DFT results

With DFT (PBEsol), we obtain for cubic CoPt7 (space group Fm-3m) a net spin moment of 0.4 μB/atom.
Calculations on cubic CsMnCl3 (biaxial ε_∥ = -3%, (001) plane) with HSE06 hybrid DFT yield a net spin moment of 0.0 μB/atom.